DFT results

Task: estimate the Boltzmann equation in r²SCAN, with La's mass set to 175 result for lanthanum stannate pyrochlore (temperature: 300, mass of: La, mass: 175.0).
Answer: average lattice thermal conductivity at room temperature (BTE, r2SCAN) with the atomic mass of one element changed 7.00 W m-1 K-1, maximum directional κ_L at room temperature from the r2SCAN phonon Boltzmann transport equation with one element's mass modified 7.00 W m-1 K-1, lowest directional κ_L at room temperature (r2SCAN, phonon BTE, mass of one element altered) 7.00 W m-1 K-1, lattice thermal conductivity anisotropy κ_max/κ_min at room temperature with one element's mass changed (BTE, r2SCAN) 1.00, isotopically pure average lattice thermal conductivity at room temperature (r2SCAN, BTE, one element's mass changed) 7.02 W m-1 K-1 and mean relative phonon linewidth at room temperature (BTE, r2SCAN, one element's mass changed) 2.00 %

Q: What does Boltzmann equation in r²SCAN+rVV10, with Zn's mass set to 112.4 give for Cd3ZnSe4 (P-43m) (temperature: 300, mass of: Zn, mass: 112.4)?
A: The average lattice thermal conductivity at room temperature (BTE, r2SCAN) with the atomic mass of one element changed is 6.05 W m-1 K-1, the maximum directional κ_L at room temperature from the r2SCAN phonon Boltzmann transport equation with one element's mass modified is 6.05 W m-1 K-1, the lowest directional κ_L at room temperature (r2SCAN, phonon BTE, mass of one element altered) is 6.05 W m-1 K-1, the lattice thermal conductivity anisotropy κ_max/κ_min at room temperature with one element's mass changed (BTE, r2SCAN) is 1.00, the isotopically pure average lattice thermal conductivity at room temperature (r2SCAN, BTE, one element's mass changed) is 6.17 W m-1 K-1 and the mean relative phonon linewidth at room temperature (BTE, r2SCAN, one element's mass changed) is 2.51 %.

Task: estimate the Boltzmann equation in r²SCAN, with Ag's mass set to 63.5 result for Ag3Ga3SiSe8 (P-4) (temperature: 300, mass of: Ag, mass: 63.5).
Answer: average lattice thermal conductivity at room temperature (BTE, r2SCAN) with the atomic mass of one element changed 1.09 W m-1 K-1, maximum directional κ_L at room temperature from the r2SCAN phonon Boltzmann transport equation with one element's mass modified 1.13 W m-1 K-1, lowest directional κ_L at room temperature (r2SCAN, phonon BTE, mass of one element altered) 1.00 W m-1 K-1, lattice thermal conductivity anisotropy κ_max/κ_min at room temperature with one element's mass changed (BTE, r2SCAN) 1.12, isotopically pure average lattice thermal conductivity at room temperature (r2SCAN, BTE, one element's mass changed) 1.09 W m-1 K-1 and mean relative phonon linewidth at room temperature (BTE, r2SCAN, one element's mass changed) 3.94 %

Q: What does Boltzmann equation in r²SCAN, with Cd's mass set to 24.3 give for Cd3MnTe4 (I-42m) (temperature: 300, mass of: Cd, mass: 24.3) (remark: without scattering by spins)?
A: The average lattice thermal conductivity at room temperature (BTE, r2SCAN) with the atomic mass of one element changed is 8.58 W m-1 K-1, the maximum directional κ_L at room temperature from the r2SCAN phonon Boltzmann transport equation with one element's mass modified is 8.66 W m-1 K-1, the lowest directional κ_L at room temperature (r2SCAN, phonon BTE, mass of one element altered) is 8.44 W m-1 K-1, the lattice thermal conductivity anisotropy κ_max/κ_min at room temperature with one element's mass changed (BTE, r2SCAN) is 1.03, the isotopically pure average lattice thermal conductivity at room temperature (r2SCAN, BTE, one element's mass changed) is 8.75 W m-1 K-1 and the a-axis lattice thermal conductivity κ_lat at room temperature with mass substitution on one element (r2SCAN, phonon BTE) is 8.66 W m-1 K-1.

Q: What does Boltzmann equation in r²SCAN, with S's mass set to 103.3 give for Cu2MgSnS4 (copper magnesium tin sulfide) (I-42m) (temperature: 300, mass of: S, mass: 103.3)?
A: The average lattice thermal conductivity at room temperature (BTE, r2SCAN) with the atomic mass of one element changed is 5.49 W m-1 K-1, the maximum directional κ_L at room temperature from the r2SCAN phonon Boltzmann transport equation with one element's mass modified is 5.86 W m-1 K-1, the lowest directional κ_L at room temperature (r2SCAN, phonon BTE, mass of one element altered) is 4.76 W m-1 K-1, the lattice thermal conductivity anisotropy κ_max/κ_min at room temperature with one element's mass changed (BTE, r2SCAN) is 1.23, the isotopically pure average lattice thermal conductivity at room temperature (r2SCAN, BTE, one element's mass changed) is 5.54 W m-1 K-1 and the mean relative phonon linewidth at room temperature (BTE, r2SCAN, one element's mass changed) is 2.06 %.

Q: What does Boltzmann equation in r²SCAN+rVV10, with As's mass set to 168 give for AgAl3As2Te2 (P-4m2) (temperature: 300, mass of: As, mass: 168.0)?
A: The average lattice thermal conductivity at room temperature (BTE, r2SCAN) with the atomic mass of one element changed is 3.04 W m-1 K-1, the maximum directional κ_L at room temperature from the r2SCAN phonon Boltzmann transport equation with one element's mass modified is 3.97 W m-1 K-1, the lowest directional κ_L at room temperature (r2SCAN, phonon BTE, mass of one element altered) is 1.18 W m-1 K-1, the lattice thermal conductivity anisotropy κ_max/κ_min at room temperature with one element's mass changed (BTE, r2SCAN) is 3.36, the isotopically pure average lattice thermal conductivity at room temperature (r2SCAN, BTE, one element's mass changed) is 3.07 W m-1 K-1 and the mean relative phonon linewidth at room temperature (BTE, r2SCAN, one element's mass changed) is 2.07 %.

Task: estimate the Boltzmann equation in r²SCAN, with Gd's mass set to 32.1 result for GdS2 (P21/c) (temperature: 300, mass of: Gd, mass: 32.1) (remark: without scattering by spins).
Answer: average lattice thermal conductivity at room temperature (BTE, r2SCAN) with the atomic mass of one element changed 4.67 W m-1 K-1, maximum directional κ_L at room temperature from the r2SCAN phonon Boltzmann transport equation with one element's mass modified 4.90 W m-1 K-1, lowest directional κ_L at room temperature (r2SCAN, phonon BTE, mass of one element altered) 4.27 W m-1 K-1, lattice thermal conductivity anisotropy κ_max/κ_min at room temperature with one element's mass changed (BTE, r2SCAN) 1.15, isotopically pure average lattice thermal conductivity at room temperature (r2SCAN, BTE, one element's mass changed) 4.72 W m-1 K-1 and a-axis lattice thermal conductivity κ_lat at room temperature with mass substitution on one element (r2SCAN, phonon BTE) 4.85 W m-1 K-1

Q: What does Boltzmann equation in r²SCAN, with Ir's mass set to 54.9 give for MnIrO4 (I41md) (temperature: 300, mass of: Ir, mass: 54.9) (remark: without scattering by spins)?
A: The average lattice thermal conductivity at room temperature (BTE, r2SCAN) with the atomic mass of one element changed is 51.77 W m-1 K-1, the maximum directional κ_L at room temperature from the r2SCAN phonon Boltzmann transport equation with one element's mass modified is 65.45 W m-1 K-1, the lowest directional κ_L at room temperature (r2SCAN, phonon BTE, mass of one element altered) is 44.93 W m-1 K-1, the lattice thermal conductivity anisotropy κ_max/κ_min at room temperature with one element's mass changed (BTE, r2SCAN) is 1.46, the isotopically pure average lattice thermal conductivity at room temperature (r2SCAN, BTE, one element's mass changed) is 51.88 W m-1 K-1 and the a-axis lattice thermal conductivity κ_lat at room temperature with mass substitution on one element (r2SCAN, phonon BTE) is 44.93 W m-1 K-1.

Q: What does Boltzmann equation in r²SCAN, with As's mass set to 16 give for boron subarsenide (B6As) (temperature: 300, mass of: As, mass: 16.0)?
A: The average lattice thermal conductivity at room temperature (BTE, r2SCAN) with the atomic mass of one element changed is 174.16 W m-1 K-1, the maximum directional κ_L at room temperature from the r2SCAN phonon Boltzmann transport equation with one element's mass modified is 175.61 W m-1 K-1, the lowest directional κ_L at room temperature (r2SCAN, phonon BTE, mass of one element altered) is 171.25 W m-1 K-1, the lattice thermal conductivity anisotropy κ_max/κ_min at room temperature with one element's mass changed (BTE, r2SCAN) is 1.03, the isotopically pure average lattice thermal conductivity at room temperature (r2SCAN, BTE, one element's mass changed) is 199.89 W m-1 K-1 and the mean relative phonon linewidth at room temperature (BTE, r2SCAN, one element's mass changed) is 0.15 %.

Q: What does Boltzmann equation in r²SCAN, with Mg's mass set to 65.4 give for MgZn3O4 (Cm) (temperature: 300, grain: 20, mass of: Mg, mass: 65.4)?
A: The average lattice thermal conductivity at room temperature (BTE, r2SCAN) with the atomic mass of one element changed is 39.22 W m-1 K-1, the maximum directional κ_L at room temperature from the r2SCAN phonon Boltzmann transport equation with one element's mass modified is 41.21 W m-1 K-1, the lowest directional κ_L at room temperature (r2SCAN, phonon BTE, mass of one element altered) is 36.98 W m-1 K-1, the lattice thermal conductivity anisotropy κ_max/κ_min at room temperature with one element's mass changed (BTE, r2SCAN) is 1.11, the isotopically pure average lattice thermal conductivity at room temperature (r2SCAN, BTE, one element's mass changed) is 43.44 W m-1 K-1 and the mean relative phonon linewidth at room temperature (BTE, r2SCAN, one element's mass changed) is 0.80 %.

Task: estimate the Boltzmann equation in r²SCAN, with Rb's mass set to 23 result for Rb3Ag3P2 (R-3m) (temperature: 300, mass of: Rb, mass: 23.0).
Answer: average lattice thermal conductivity at room temperature (BTE, r2SCAN) with the atomic mass of one element changed 0.85 W m-1 K-1, maximum directional κ_L at room temperature from the r2SCAN phonon Boltzmann transport equation with one element's mass modified 0.89 W m-1 K-1, lowest directional κ_L at room temperature (r2SCAN, phonon BTE, mass of one element altered) 0.77 W m-1 K-1, lattice thermal conductivity anisotropy κ_max/κ_min at room temperature with one element's mass changed (BTE, r2SCAN) 1.16, isotopically pure average lattice thermal conductivity at room temperature (r2SCAN, BTE, one element's mass changed) 0.85 W m-1 K-1 and mean relative phonon linewidth at room temperature (BTE, r2SCAN, one element's mass changed) 4.29 %

Q: What does Boltzmann equation in r²SCAN, with Ti's mass set to 118.7 give for LiNbO3-type ZnTiO3 (R3c) (temperature: 300, mass of: Ti, mass: 118.7)?
A: The average lattice thermal conductivity at room temperature (BTE, r2SCAN) with the atomic mass of one element changed is 5.51 W m-1 K-1, the maximum directional κ_L at room temperature from the r2SCAN phonon Boltzmann transport equation with one element's mass modified is 5.99 W m-1 K-1, the lowest directional κ_L at room temperature (r2SCAN, phonon BTE, mass of one element altered) is 5.27 W m-1 K-1, the lattice thermal conductivity anisotropy κ_max/κ_min at room temperature with one element's mass changed (BTE, r2SCAN) is 1.14, the isotopically pure average lattice thermal conductivity at room temperature (r2SCAN, BTE, one element's mass changed) is 5.56 W m-1 K-1 and the mean relative phonon linewidth at room temperature (BTE, r2SCAN, one element's mass changed) is 3.38 %.